| Compound | Case | Method | Remark | Result |
|---|---|---|---|---|
| V_O in a-In-Ga-Sn-O (In:Ga:Sn = 1:1:1) | Fermi level at the conduction band minimum, against ½O2 | HISS | a learned potential made the glass; not checked against measurements; some of its traps are shallow in r2SCAN, and may ionise in a larger cell | standard deviation of the site-dependent formation energy for the charge state q = 0 0.68 eV |
| interstitial Cl in amorphous In-Ga-Zn oxide (In:Ga:Zn = 2:3:1) | Fermi level at the conduction band minimum, against ½Cl2 | HSE06 hybrid DFT | a learned potential made the glass; not checked against measurements | standard deviation of the site-dependent formation energy for the charge state q = -1 0.64 eV |
| interstitial Cl in amorphous In-Ga-Zn-O with an In:Ga:Zn atomic ratio of 5:1:6 | Fermi level at the conduction band minimum, against ½Cl2 | HSE06 hybrid DFT | a learned potential made the glass; not checked against measurements | standard deviation of the site-dependent formation energy for the charge state q = -1 0.29 eV |
| interstitial H in amorphous In-Ga-Zn-O with an In:Ga:Zn atomic ratio of 4:1:1 | Fermi level at the conduction band minimum, against ½H2 | HSE06 hybrid DFT | a learned potential made the glass; not checked against measurements | standard deviation of the site-dependent formation energy for the charge state q = +1 0.23 eV |
| single H trapped at an O vacancy in amorphous In–Hf–O with an In:Hf cation ratio of 5:1 | Fermi level at the conduction band minimum, against ½O2 and ½H2 | HSE06 hybrid DFT | a learned potential made the glass; not checked against measurements | standard deviation of the site-dependent formation energy for the charge state q = +1 0.37 eV |
| interstitial H in amorphous In-Al-Zn-O with an In:Al:Zn atomic ratio of 3:1:2 | Fermi level at the conduction band minimum, against ½H2 | HISS | a learned potential made the glass; not checked against measurements | standard deviation of the site-dependent formation energy for the charge state q = +1 0.32 eV; σ(E_form) over sites (q = -1, hydride only at q = -1) 0.29 eV |
| substitutional fluorine impurity (F_O) in an amorphous oxide of In and Zn in the atomic ratio 2:1 | Fermi level at the conduction band minimum, against ½F2 and ½O2 | HSE06 (relaxed in HSE06) | a learned potential made the glass; not checked against measurements; some sites trap no further electrons | standard deviation of the site-dependent formation energy for the charge state q = +1 0.25 eV |
| interstitial H in amorphous In2O3 (in cells of 150 atoms) | Fermi level at the conduction band minimum, against ½H2 | DD-PBE0 | a learned potential made the glass; not checked against measurements; some of its traps are shallow in r2SCAN, and may ionise in a larger cell | standard deviation of the site-dependent formation energy for the charge state q = -1 0.75 eV |
| hydrogen interstitial defect in a-In-Sb-O, In/Sb = 5/1 | Fermi level at the conduction band minimum, against ½H2 | HSE06 hybrid DFT | a learned potential made the glass; not checked against measurements; some of its traps are shallow in r2SCAN, and may ionise in a larger cell | standard deviation of the site-dependent formation energy for the charge state q = -1 0.38 eV |
| single H trapped at an O vacancy in amorphous In–La–O with an In:La cation ratio of 5:1 | Fermi level at the conduction band minimum, against ½O2 and ½H2 | r2SCAN meta-GGA | a learned potential made the glass; not checked against measurements; some of its traps are shallow in r2SCAN, and may ionise in a larger cell | standard deviation of the site-dependent formation energy for the charge state q = -1 0.60 eV |
| interstitial H in amorphous In-Ga-Sn-O with an In:Ga:Sn atomic ratio of 4:1:1 | Fermi level at the conduction band minimum, against ½H2 | HSE06 hybrid DFT | a learned potential made the glass; not checked against measurements | standard deviation of the site-dependent formation energy for the charge state q = +1 0.25 eV; σ(E_form) over sites (q = -1, hydride only at q = -1) 0.38 eV |
| substitutional nitrogen impurity (N_O) in an amorphous oxide of In and Ga in the atomic ratio 1:5 | Fermi level at the conduction band minimum, against ½N2 and ½O2 | DD-PBE0 | a learned potential made the glass; not checked against measurements, and a related check on crystals missed | standard deviation of the site-dependent formation energy for the charge state q = +1 0.59 eV; standard deviation of the site-dependent formation energy for the charge state q = -1 0.43 eV |
| V_O in a-Ga-Sn-Zn-O (Ga:Sn:Zn = 1:2:4) | Fermi level at the conduction band minimum, against ½O2 | HSE06 hybrid DFT | a learned potential made the glass; not checked against measurements | standard deviation of the site-dependent formation energy for the charge state q = +2 0.89 eV |
| hydrogen interstitial defect in a-In-Mg-O, In/Mg = 5/1 | Fermi level at the conduction band minimum, against ½H2 | HISS | a learned potential made the glass; not checked against measurements; some of its traps are shallow in r2SCAN, and may ionise in a larger cell | standard deviation of the site-dependent formation energy for the charge state q = -1 0.38 eV |
| F on O's site in amorphous Ga-Zn oxide (Ga:Zn = 1:1) | Fermi level at the conduction band minimum, against ½F2 and ½O2 | HSE06 (relaxed in HSE06) | a learned potential made the glass; not checked against measurements | standard deviation of the site-dependent formation energy for the charge state q = +1 0.32 eV |
| oxygen vacancy in amorphous Sn–Zn–O (Sn:Zn = 2:1) | Fermi level at the conduction band minimum, against ½O2 | HSE06 (relaxed in HSE06) | a learned potential made the glass; not checked against measurements | standard deviation of the site-dependent formation energy for the charge state q = +2 0.67 eV |
| hydrogen interstitial defect in a-In-Y-O, In/Y = 5/1 | Fermi level at the conduction band minimum, against ½H2 | HISS | a learned potential made the glass; not checked against measurements; some of its traps are shallow in r2SCAN, and may ionise in a larger cell | standard deviation of the site-dependent formation energy for the charge state q = -1 0.39 eV |